Relaxed structures from a DFT study of a Si vacancy near the interface of SiO2 on Si(111)

They can include metastable forms and reference structures, such as a clean host or a free molecule. Learned potentials proposed many of the starting structures, and made any amorphous part.

A periodic cell (H6O85Si181), relaxed in r2SCAN:
272
Lattice="11.5491 0 0 0 13.3358 0 -0.2515 0.7446 30.4363" pbc="T T T"
Si 9.582 3.587 0.584
Si 7.671 0.188 0.677
Si 11.482 0.261 0.685
Si 0.057 6.873 0.741
Si 3.785 6.884 0.739
Si 1.9 10.219 0.674
Si 9.628 10.249 0.688
Si 5.651 10.318 0.682
Si 3.836 0.362 0.754
Si 1.992 3.421 0.774
Si 5.755 3.538 0.893
Si 7.642 6.823 0.859
Si 1.909 12.474 1.349
Si 7.631 9.144 1.35
Si 7.736 2.415 1.509
Si 11.493 2.468 1.48
Si 1.921 5.687 1.499
Si 9.639 5.778 1.494
Si 3.802 9.113 1.498
Si 11.535 9.117 1.485
Si 5.728 12.503 1.505
Si 9.596 12.46 1.511
Si 5.692 5.772 1.598
Si 3.861 2.455 1.767
Si 1.933 12.453 3.711
Si -0.012 9.124 3.841
Si 3.828 9.111 3.845
Si 7.665 9.138 3.758
Si 7.769 2.409 3.925
Si 11.514 2.436 3.868
Si 1.898 5.731 3.86
Si 5.719 5.774 3.931
Si 9.625 5.781 3.856
Si 5.761 12.471 3.858
Si 9.627 12.469 3.876
Si 3.85 2.442 4.057
Si 1.883 1.281 4.627
Si 7.689 4.668 4.632
Si 1.898 7.981 4.6
Si 5.761 8.02 4.631
Si 9.59 8.035 4.6
Si 3.827 11.345 4.604
Si 7.689 11.344 4.617
Si 0.034 11.373 4.589
Si 5.805 1.333 4.694
Si -0.034 4.652 4.667
Si 3.8 4.672 4.74
Si 9.692 1.286 4.858
Si 1.703 0.961 6.945
Si 1.877 8.012 6.948
Si 0.215 11.667 6.922
Si 5.746 1.357 7.024
Si 11.484 4.649 7.014
Si 7.658 4.706 6.984
Si 5.735 7.99 6.986
Si 9.635 8.132 6.97
Si 3.88 11.321 6.969
Si 7.71 11.361 6.981
Si 3.707 4.593 7.062
Si 9.701 1.268 7.349
Si 1.92 10.252 7.715
Si 9.749 10.446 7.741
Si 3.801 0.203 7.75
Si 7.644 0.229 7.831
Si 1.752 3.342 7.762
Si 5.722 3.595 7.771
Si 9.551 3.573 7.819
Si -0.042 6.912 7.754
Si 3.774 6.873 7.769
Si 7.699 6.96 7.773
Si 5.79 10.218 7.767
Si 11.166 0.381 9.863
Si 3.688 0.266 10.109
Si 1.791 3.557 10.105
Si 5.689 3.61 10.113
Si 3.746 6.938 10.11
Si -0.078 6.952 10.112
Si 7.605 6.97 10.135
Si 1.806 10.286 10.063
Si 5.686 10.277 10.12
Si 9.563 10.32 10.106
Si 9.496 3.666 10.151
Si 7.521 13.58 10.164
Si 1.64 12.555 10.687
Si 3.751 2.512 10.872
Si 7.598 2.482 10.905
Si 11.38 2.496 10.88
Si 1.831 5.799 10.882
Si 5.668 5.83 10.904
Si 9.533 5.883 10.91
Si 3.733 9.176 10.855
Si 7.631 9.203 10.898
Si 11.45 9.169 10.924
Si 5.599 12.484 10.941
Si 9.448 12.519 10.96
Si 1.721 12.493 13.094
Si 3.774 2.549 13.221
Si 7.616 2.479 13.25
Si 11.414 2.489 13.227
Si 1.844 5.813 13.25
Si 9.552 5.861 13.249
Si 3.727 9.168 13.194
Si 5.658 5.817 13.265
Si 7.621 9.193 13.267
Si 11.426 9.152 13.305
Si 5.638 12.495 13.299
Si 9.45 12.512 13.336
Si 1.835 1.382 13.818
Si 7.631 4.717 13.943
Si 5.668 8.069 13.933
Si 5.667 1.412 14.025
Si -0.09 4.712 14.017
Si 1.836 8.038 14.03
Si 3.667 11.388 13.955
Si 11.382 11.395 14.042
Si 9.525 1.402 14.133
Si 9.486 8.041 14.137
Si 3.737 4.737 14.169
Si 7.534 11.373 14.188
Si 1.889 1.35 16.104
Si 7.667 4.672 16.258
Si 5.665 8.055 16.253
Si 3.678 11.358 16.316
Si 5.675 1.422 16.37
Si -0.049 4.721 16.368
Si 1.853 8.043 16.389
Si 11.342 11.379 16.407
Si 9.571 1.417 16.525
Si 9.448 7.966 16.533
Si 3.743 4.744 16.618
Si 7.508 11.347 16.616
Si 3.753 13.585 17.013
Si 1.788 3.458 17.138
Si 1.728 10.281 17.079
Si 0.04 13.631 17.07
Si 5.769 3.654 17.157
Si 9.591 3.688 17.247
Si 7.419 6.806 17.162
Si -0.067 6.939 17.165
Si 5.506 10.172 17.25
Si 7.57 13.659 17.184
Si 3.824 7.062 17.299
Si 9.461 10.183 17.309
H 3.69 13.591 18.492
O 0.536 0.456 18.648
O 1.513 2.996 18.718
O 6.883 6.488 18.718
O 1.629 10.311 18.714
O 7.393 0.553 18.811
O 6.109 3.89 18.766
O 9.721 3.915 18.888
O 4.113 7.452 18.904
O 5.182 9.877 18.865
O 9.556 9.979 18.959
Si 1.19 1.639 19.546
Si 0.138 6.839 19.497
Si 6.537 5.186 19.653
Si 4.508 8.743 19.845
H 1.177 5.855 19.882
O 10.222 6.296 20.036
O 0.567 8.303 20.111
Si 1.587 9.575 20.144
O 7.96 11.688 20.078
Si 9.504 4.838 20.216
Si 8.018 13.295 20.162
O 2.535 1.107 20.268
O 9.536 13.802 20.338
Si 8.893 10.402 20.373
O 7.908 4.911 20.462
O 3.111 9.195 20.525
O 0.119 1.926 20.717
O 5.29 5.387 20.679
O 7.976 9.253 21.038
O 5.516 8.517 21.118
O 1.092 10.671 21.212
Si 10.629 0.914 21.435
O 10.027 10.755 21.449
O 7.208 13.803 21.429
O 4.774 1.405 21.543
O 10.13 4.193 21.54
Si 3.174 1.478 21.697
Si 6.7 9.178 22.036
Si -0.132 11.313 22.027
O -0.157 12.927 21.953
O 2.725 2.977 22.132
Si 5.184 5.527 22.289
Si 6.033 0.895 22.406
O 9.999 1.802 22.643
O 1.391 6.855 22.593
O 6.308 10.649 22.593
O 6.642 6.102 22.671
O 3.942 6.467 22.767
O 2.66 13.786 22.849
Si 10.43 3.361 22.879
H 0.601 7.251 22.967
O 5.109 4.124 23.093
O 0.427 3.423 23.248
O 5.577 13.003 23.322
O 6.608 2.033 23.381
O 7.092 8.419 23.436
Si 1.994 3.4 23.523
Si 2.552 6.365 23.616
O 0.01 10.852 23.557
Si 6.046 11.58 23.886
Si 7.03 6.905 24.003
O 9.704 4.03 24.144
O 2.439 4.827 24.069
Si 5.997 3.294 24.156
Si 2.282 0.717 24.411
O 8.431 6.349 24.63
O 2.365 2.309 24.659
O 0.758 13.615 24.671
O 7.229 4.084 24.81
O 4.827 11.054 24.801
O 7.347 11.753 24.855
H 9.864 13.102 24.881
O 2.379 7.167 25.023
Si 0.72 10.593 24.973
O 2.304 10.88 24.956
Si 8.65 4.785 25.077
O 5.807 6.626 25.052
O 0.576 9.033 25.315
O 5.043 2.86 25.384
O 3.311 13.251 25.365
Si 3.554 11.664 25.589
Si 11.117 13.08 25.632
Si 1.47 7.946 26.107
O 0.018 11.567 26.056
Si 7.546 11.962 26.454
O 9.094 4.681 26.632
Si 5.746 6.284 26.64
Si 5.114 3.267 26.947
O 8.949 11.288 26.91
O 7.507 13.523 26.864
O 10.965 13.993 26.944
O 5.825 4.724 27.049
O 0.343 7.126 26.963
O 7.041 7.07 27.162
O 2.465 8.594 27.213
O 6.375 11.206 27.24
O 3.775 11.438 27.18
O 4.365 6.807 27.257
O 3.651 3.338 27.605
O 5.943 2.143 27.748
O 8.516 2.407 27.759
O 10.958 3.179 27.8
O 10.645 9.369 27.817
O 1.586 1.77 27.934
Si 9.434 3.716 27.893
Si 7.33 1.356 27.967
Si -0.017 1.68 28.042
Si 3.757 8.069 28.039
Si 5.03 10.824 28.008
O 9.475 7.047 28.111
Si 10.917 7.778 28.089
O 4.882 9.22 28.081
Si 9.329 10.278 28.115
Si 7.978 7.631 28.317
O 8.089 9.244 28.312
Si 2.718 2.629 28.704
O 9.221 4.394 29.358
O 7.379 0.766 29.469
O 11.08 1.103 29.483
O 0.034 7.591 29.542
O 3.382 7.621 29.534
O 9.505 11.128 29.476
O 5.117 11.375 29.516
O 3.576 1.573 29.597
O 2.006 3.785 29.611
H 1.66 10.87 29.62
O 7.282 7.192 29.691
H 5.417 4.252 29.84

A periodic cell (H6O85Si181, charge +1, net moment 1 μB), relaxed in r2SCAN:
272
Lattice="11.5491 0 0 0 13.3358 0 -0.2515 0.7446 30.4363" pbc="T T T"
Si 7.557 0.182 0.638
Si 9.473 3.601 0.568
Si 9.549 10.243 0.648
Si 11.39 0.264 0.698
Si -0.005 6.867 0.705
Si 3.706 6.909 0.72
Si 1.811 10.278 0.73
Si 5.571 10.324 0.669
Si 3.73 0.373 0.84
Si 1.894 3.425 0.797
Si 7.568 6.814 0.826
Si 5.521 3.538 0.94
Si 7.55 9.139 1.314
Si 7.555 2.446 1.377
Si 11.454 9.107 1.447
Si 11.394 2.476 1.473
Si 1.857 5.699 1.494
Si 9.57 5.787 1.469
Si 3.716 9.139 1.489
Si 1.794 12.519 1.476
Si 5.632 12.503 1.515
Si 9.49 12.453 1.461
Si 5.603 5.792 1.578
Si 3.664 2.424 1.941
Si 7.585 9.13 3.72
Si 7.543 2.465 3.758
Si 9.553 5.775 3.821
Si 3.745 9.136 3.837
Si 11.444 9.085 3.792
Si 9.505 12.46 3.809
Si 11.4 2.446 3.861
Si 1.844 5.752 3.852
Si 5.639 5.794 3.907
Si 1.779 12.481 3.859
Si 5.656 12.479 3.862
Si 3.593 2.381 4.272
Si 9.447 1.362 4.574
Si 7.606 4.684 4.584
Si 11.459 4.669 4.634
Si 1.828 7.998 4.593
Si 5.68 8.042 4.615
Si 9.505 8.013 4.568
Si 7.59 11.336 4.582
Si 11.427 11.303 4.559
Si 3.724 11.369 4.615
Si 5.663 1.347 4.684
Si 3.735 4.678 4.741
Si 1.564 1.222 5.019
Si 9.6 1.4 6.909
Si 7.658 4.734 6.941
Si 1.87 8.036 6.945
Si 9.572 8.052 6.936
Si -0.046 11.405 6.895
Si 7.651 11.368 6.939
Si 5.798 1.382 7.01
Si -0.05 4.69 6.973
Si 5.725 8.087 6.967
Si 3.756 11.393 6.966
Si 3.825 4.743 7.053
Si 0.154 0.39 7.392
Si 9.571 3.608 7.742
Si 1.842 10.262 7.737
Si 9.595 10.287 7.745
Si 7.731 0.235 7.769
Si 5.767 3.616 7.775
Si 1.898 3.718 7.846
Si -0.041 6.936 7.752
Si 3.808 6.985 7.783
Si 7.651 6.964 7.761
Si 5.726 10.311 7.774
Si 3.966 0.217 7.853
Si 0.071 0.335 9.893
Si 7.706 0.265 10.106
Si 5.784 3.622 10.112
Si 9.595 3.622 10.087
Si -0.026 6.95 10.108
Si 3.825 6.959 10.122
Si 7.665 6.963 10.124
Si 1.866 10.262 10.087
Si 5.74 10.293 10.124
Si 9.606 10.297 10.102
Si 3.839 0.292 10.177
Si 1.901 3.615 10.159
Si -0.039 2.494 10.849
Si 1.886 12.489 10.842
Si 9.67 12.541 10.84
Si 3.86 2.546 10.907
Si 7.699 2.485 10.887
Si 5.739 5.836 10.915
Si 9.6 5.847 10.879
Si 1.907 5.859 10.919
Si -0.049 9.163 10.936
Si 3.802 9.184 10.879
Si 7.682 9.197 10.907
Si 5.792 12.501 10.936
Si -0.037 2.492 13.203
Si 7.71 2.479 13.234
Si 3.864 2.564 13.249
Si 9.621 5.851 13.225
Si 3.8 9.176 13.217
Si 1.868 12.472 13.2
Si 1.918 5.835 13.281
Si 5.731 5.819 13.273
Si -0.061 9.151 13.313
Si 7.684 9.192 13.267
Si 5.757 12.51 13.299
Si 9.592 12.527 13.256
Si 1.929 1.39 13.837
Si 7.707 4.714 13.937
Si 5.738 8.071 13.943
Si 5.764 1.423 14.027
Si -0.017 4.713 14.008
Si 3.807 11.384 14.011
Si 9.622 1.403 14.107
Si 9.551 8.032 14.129
Si 1.903 8.06 14.053
Si -0.07 11.393 14.054
Si 7.665 11.389 14.147
Si 3.812 4.751 14.192
Si 1.961 1.36 16.122
Si 7.73 4.674 16.251
Si 5.724 8.057 16.258
Si 5.751 1.428 16.368
Si 0.011 4.725 16.361
Si 1.91 8.055 16.408
Si 3.768 11.364 16.364
Si 11.404 11.38 16.415
Si 9.64 1.422 16.505
Si 9.508 7.961 16.526
Si 3.805 4.747 16.637
Si 7.591 11.356 16.584
Si 3.831 13.602 17.031
Si 1.795 10.295 17.096
Si 0.1 13.636 17.063
Si 1.842 3.466 17.15
Si 5.836 3.656 17.158
Si 9.651 3.693 17.243
Si 7.476 6.806 17.159
Si -0.009 6.939 17.166
Si 7.643 13.661 17.174
Si 3.882 7.066 17.302
Si 5.591 10.172 17.263
Si 9.52 10.18 17.303
H 3.778 13.638 18.51
O 0.571 0.468 18.642
O 1.54 3.012 18.723
O 6.931 6.486 18.707
O 1.672 10.34 18.727
O 7.449 0.544 18.796
O 6.187 3.884 18.762
O 9.767 3.922 18.881
O 4.165 7.456 18.902
O 5.283 9.862 18.876
O 9.564 9.968 18.948
Si 0.205 6.836 19.5
Si 1.213 1.652 19.55
Si 6.589 5.188 19.653
Si 4.572 8.74 19.848
H 1.25 5.853 19.867
O 10.291 6.292 20.039
O 0.637 8.303 20.099
O 7.974 11.683 20.086
Si 9.556 4.841 20.217
Si 1.645 9.585 20.151
Si 8.042 13.292 20.167
O 2.555 1.114 20.266
O 9.56 13.79 20.348
Si 8.915 10.4 20.37
O 7.962 4.931 20.463
O 3.176 9.216 20.511
O 0.135 1.934 20.712
O 5.327 5.378 20.66
O 5.565 8.481 21.12
O 8.018 9.246 21.053
O 1.142 10.659 21.235
Si 10.658 0.911 21.436
O 10.073 10.763 21.412
O 7.215 13.824 21.413
O 4.779 1.416 21.544
O 10.167 4.184 21.539
Si 3.18 1.482 21.703
O -0.11 12.928 21.936
Si 6.736 9.156 22.043
Si -0.098 11.315 22.018
O 2.716 2.974 22.142
Si 5.195 5.51 22.272
Si 6.033 0.884 22.4
O 10.027 1.792 22.646
O 1.387 6.795 22.571
O 6.316 10.622 22.584
O 6.645 6.088 22.671
O 3.942 6.445 22.739
O 2.661 13.783 22.845
Si 10.441 3.355 22.886
H 0.588 7.176 22.943
O 5.118 4.101 23.063
O 0.429 3.441 23.283
O 5.565 12.969 23.278
O 6.588 1.996 23.417
O 7.113 8.4 23.447
Si 1.999 3.396 23.541
Si 2.558 6.344 23.601
O -0.006 10.859 23.552
Si 6.034 11.558 23.867
Si 7.022 6.886 24.009
O 9.676 4.009 24.134
O 2.47 4.815 24.091
Si 5.972 3.277 24.158
Si 2.277 0.706 24.407
O 8.413 6.323 24.648
O 2.359 2.294 24.669
O 0.754 13.602 24.669
O 7.202 4.06 24.822
O 4.814 11.034 24.783
O 7.326 11.741 24.842
O 2.289 10.866 24.937
H 9.857 13.1 24.884
O 5.779 6.606 25.039
O 2.371 7.173 24.991
Si 0.705 10.586 24.963
Si 8.627 4.756 25.077
O 0.551 9.025 25.296
O 4.99 2.88 25.379
O 3.31 13.236 25.353
Si 3.541 11.647 25.568
Si 11.112 13.07 25.63
Si 1.454 7.941 26.078
O 0.009 11.556 26.055
Si 7.526 11.952 26.437
O 9.069 4.634 26.631
Si 5.712 6.274 26.629
O 7.497 13.518 26.836
Si 5.074 3.266 26.946
O 0.331 7.114 26.937
O 8.928 11.268 26.883
O 10.965 13.98 26.948
O 5.788 4.72 27.06
O 7.012 7.061 27.139
O 2.444 8.598 27.186
O 6.357 11.213 27.246
O 3.752 11.421 27.161
O 4.337 6.805 27.254
O 3.629 3.324 27.647
O 5.913 2.131 27.721
O 8.49 2.375 27.825
O 10.931 3.157 27.829
O 10.623 9.352 27.804
Si 9.406 3.69 27.902
Si 7.287 1.33 27.951
O 1.566 1.768 27.977
Si 3.728 8.075 28.021
Si 5.005 10.821 27.995
Si -0.036 1.66 28.058
O 9.448 7.03 28.075
Si 10.893 7.758 28.055
O 4.863 9.217 28.081
Si 9.303 10.259 28.086
Si 7.954 7.614 28.29
O 8.065 9.226 28.296
Si 2.685 2.637 28.749
O 9.191 4.411 29.347
O 9.464 11.118 29.446
O 7.273 14.036 29.441
O 11.059 1.068 29.495
O 0 7.555 29.515
O 3.326 7.644 29.518
O 5.061 11.381 29.505
O 1.975 3.802 29.649
O 3.512 1.596 29.692
O 7.252 7.17 29.664
H 1.584 11.043 29.673
H 4.964 4.243 29.917

A periodic cell (H6O85Si181, charge +1, net moment 1 μB), relaxed in r2SCAN:
272
Lattice="11.5491 0 0 0 13.3358 0 -0.2515 0.7446 30.4363" pbc="T T T"
Si 9.548 3.658 0.562
Si 7.627 0.228 0.663
Si 11.446 0.312 0.703
Si 3.753 6.961 0.729
Si 1.849 10.313 0.739
Si 9.594 10.294 0.679
Si 5.608 10.371 0.684
Si 3.784 0.42 0.803
Si 1.958 3.482 0.752
Si 5.681 3.619 0.84
Si 7.617 6.886 0.835
Si 0.035 6.953 0.759
Si 7.592 9.202 1.34
Si 7.662 2.489 1.412
Si 11.46 2.537 1.449
Si 1.897 5.752 1.487
Si 9.612 5.846 1.477
Si 3.756 9.184 1.511
Si 11.493 9.193 1.54
Si 9.555 12.501 1.5
Si 1.85 12.553 1.463
Si 5.681 12.555 1.512
Si 5.662 5.848 1.567
Si 3.819 2.53 1.774
Si 7.623 9.196 3.746
Si 7.667 2.502 3.809
Si 11.479 2.527 3.829
Si 1.876 5.813 3.847
Si 9.594 5.846 3.832
Si 1.85 12.534 3.842
Si 5.692 5.859 3.894
Si 3.78 9.185 3.858
Si 11.481 9.216 3.903
Si 5.7 12.53 3.866
Si 9.561 12.516 3.86
Si 3.797 2.522 4.066
Si 7.647 4.739 4.586
Si 11.493 4.734 4.643
Si 1.854 8.055 4.614
Si 5.718 8.093 4.623
Si 9.538 8.084 4.602
Si 3.769 11.412 4.637
Si 7.628 11.395 4.612
Si 1.823 1.395 4.686
Si 5.755 1.399 4.679
Si 9.582 1.394 4.655
Si 3.789 4.763 4.716
Si 11.484 11.462 4.721
Si 7.637 4.757 6.94
Si 5.755 1.397 7.019
Si 9.594 1.408 7.041
Si -0.055 4.736 6.987
Si 3.808 4.77 7.035
Si 1.855 8.062 6.963
Si 5.721 8.09 6.98
Si 9.556 8.085 6.972
Si 3.78 11.405 6.997
Si 7.64 11.392 6.976
Si 1.856 1.417 7.055
Si 11.483 11.519 7.136
Si 9.541 3.647 7.733
Si 3.805 0.291 7.777
Si 7.665 0.267 7.785
Si 5.738 3.632 7.761
Si 1.887 3.653 7.765
Si 3.792 6.989 7.778
Si 7.632 6.967 7.771
Si 11.48 6.961 7.756
Si 1.842 10.286 7.757
Si 5.712 10.298 7.776
Si 9.565 10.306 7.794
Si -0.033 0.449 8.079
Si 3.787 0.267 10.134
Si 7.629 0.254 10.127
Si 1.843 3.551 10.097
Si 5.731 3.597 10.102
Si 9.565 3.553 10.065
Si -0.066 6.914 10.113
Si 3.766 6.918 10.118
Si 7.624 6.895 10.132
Si 1.805 10.211 10.097
Si 5.705 10.246 10.129
Si 9.546 10.243 10.149
Si -0.076 2.272 10.624
Si 3.806 2.508 10.889
Si 7.65 2.468 10.895
Si 1.85 5.784 10.913
Si 5.687 5.799 10.925
Si 9.578 5.784 10.886
Si 3.77 9.144 10.904
Si 7.629 9.122 10.944
Si 1.96 12.375 10.913
Si 11.449 9.113 10.97
Si 5.722 12.446 10.959
Si 9.427 12.407 11.043
Si -0.098 2.342 13.048
Si 7.657 2.431 13.239
Si 3.812 2.509 13.232
Si 9.572 5.785 13.227
Si 3.746 9.112 13.235
Si 1.792 12.416 13.232
Si 1.861 5.763 13.267
Si 5.675 5.762 13.283
Si 7.625 9.123 13.302
Si 11.437 9.087 13.343
Si 5.695 12.453 13.317
Si 9.466 12.435 13.378
Si 1.873 1.34 13.82
Si -0.072 4.594 13.934
Si 7.652 4.661 13.95
Si 5.71 1.373 14.03
Si 5.681 8.004 13.978
Si 3.758 11.315 14.029
Si 9.571 1.345 14.099
Si 1.851 7.983 14.069
Si 11.406 11.324 14.088
Si 3.755 4.69 14.191
Si 9.501 7.964 14.154
Si 7.556 11.298 14.24
Si 1.907 1.311 16.106
Si -0.04 4.634 16.306
Si 7.68 4.621 16.264
Si 5.678 8.005 16.294
Si 5.702 1.375 16.371
Si 1.867 7.989 16.422
Si 3.717 11.309 16.377
Si 11.361 11.325 16.444
Si 9.601 1.369 16.498
Si 3.756 4.696 16.637
Si 9.467 7.9 16.55
Si 7.526 11.29 16.657
Si 3.775 13.552 17.02
Si 1.796 3.413 17.136
Si -0.05 6.849 17.145
Si 1.75 10.232 17.111
Si 0.062 13.586 17.073
Si 5.784 3.604 17.168
Si 9.606 3.633 17.238
Si 7.435 6.75 17.185
Si 7.6 13.614 17.179
Si 3.839 7.01 17.335
Si 5.532 10.117 17.306
Si 9.482 10.122 17.337
H 3.705 13.6 18.498
O 0.553 13.762 18.645
O 1.496 2.975 18.712
O 6.898 6.428 18.734
O 1.655 10.279 18.741
O 7.431 0.538 18.799
O 6.117 3.836 18.774
O 9.738 3.866 18.873
O 4.122 7.397 18.937
O 5.193 9.818 18.911
O 9.565 9.928 18.982
Si 1.192 1.616 19.55
Si 0.147 6.763 19.489
Si 6.545 5.127 19.672
H 1.181 5.785 19.896
Si 4.508 8.687 19.888
O 10.221 6.242 20.018
O 0.572 8.24 20.065
O 7.956 11.659 20.056
Si 9.514 4.78 20.211
Si 1.584 9.514 20.159
Si 8.027 13.267 20.161
O 2.547 1.101 20.26
O 9.548 13.755 20.343
Si 8.883 10.375 20.384
O 7.92 4.84 20.467
O 3.104 9.134 20.552
O 0.119 1.894 20.716
O 5.297 5.333 20.691
O 7.962 9.227 21.039
O 5.513 8.471 21.159
O 1.063 10.59 21.231
Si 10.639 0.875 21.44
O 7.206 13.784 21.415
O 4.779 1.405 21.534
O 10.152 4.143 21.53
O 10.005 10.744 21.465
Si 3.18 1.478 21.693
O -0.131 12.891 21.94
Si -0.142 11.279 22.038
O 2.727 2.978 22.12
Si 6.702 9.152 22.057
Si 5.182 5.498 22.302
Si 6.032 0.88 22.397
O 10.001 1.76 22.644
O 1.395 6.885 22.596
O 6.314 10.628 22.602
O 6.638 6.084 22.673
O 3.939 6.445 22.762
O 2.658 13.788 22.842
Si 10.434 3.319 22.88
H 0.611 7.282 22.983
O 5.105 4.104 23.12
O 0.429 3.371 23.252
O 5.563 12.982 23.297
O 6.607 2.009 23.383
Si 1.997 3.391 23.517
O 7.105 8.4 23.452
Si 2.548 6.365 23.615
O -0.012 10.841 23.572
Si 6.043 11.572 23.885
Si 7.032 6.883 24.007
O 9.702 3.999 24.133
O 2.411 4.828 24.057
Si 6 3.266 24.171
Si 2.292 0.719 24.408
O 8.436 6.324 24.617
O 2.394 2.31 24.653
O 0.766 13.628 24.68
O 7.233 4.058 24.818
O 4.83 11.042 24.805
O 2.302 10.887 24.937
O 7.339 11.774 24.854
H 9.875 13.105 24.878
O 2.387 7.157 25.029
Si 0.72 10.594 24.979
Si 8.655 4.763 25.067
O 5.808 6.61 25.056
O 0.586 9.031 25.317
O 5.054 2.83 25.404
O 3.325 13.25 25.353
Si 3.553 11.662 25.58
Si 11.123 13.085 25.636
Si 1.492 7.956 26.111
O 0.029 11.575 26.063
Si 7.544 12.009 26.447
O 9.106 4.678 26.62
Si 5.758 6.279 26.647
O 7.516 13.577 26.837
O 8.949 11.341 26.906
O 10.956 0.662 26.95
Si 5.107 3.264 26.961
O 0.379 7.157 27.003
O 5.82 4.719 27.053
O 7.073 7.046 27.15
O 2.508 8.628 27.183
O 3.763 11.442 27.174
O 4.395 6.823 27.29
O 6.373 11.283 27.263
O 3.643 3.343 27.615
O 5.923 2.148 27.788
O 8.494 2.439 27.818
O 10.945 3.181 27.825
O 10.644 9.411 27.784
O 1.573 1.791 27.933
Si 9.43 3.738 27.899
Si 7.318 1.37 27.976
Si -0.027 1.682 28.05
Si 3.785 8.109 28.029
Si 5.027 10.858 28.006
O 9.496 7.082 28.122
Si 10.93 7.831 28.094
O 4.921 9.25 28.07
Si 9.325 10.309 28.091
Si 7.992 7.655 28.294
O 8.086 9.269 28.257
Si 2.692 2.655 28.71
O 9.224 4.467 29.34
O 7.359 0.736 29.463
O 11.093 1.098 29.498
O 3.369 7.703 29.528
O 9.496 11.132 29.472
O 5.074 11.406 29.519
O 3.512 1.598 29.641
O 1.986 3.832 29.598
O 0.026 7.705 29.566
O 7.28 7.247 29.672
H 1.588 11.021 29.683
H 5.266 4.357 29.795
